Calculated properties

Task: estimate the r2SCAN result for beta1-Cu3Al in Fm-3m.
Answer: shear modulus 43 GPa

Task: estimate the r2SCAN result for the (001) surface of BaCoSi2 in Pmmn.
Answer: adsorption energy of whole H2O in r2SCAN -0.88 eV

Q: What does r2SCAN+rVV10 give for Ag3Au2 in C2/m?
A: The density is 13.99 g/cm³, the energy above competing phases is 3 meV/atom, the cohesive energy is 3.49 eV/atom and the states at Fermi level is 0.25 per eV per atom.

Task: estimate the r2SCAN+rVV10 result for Y2P4O13 in C222_1.
Answer: bulk modulus 78 GPa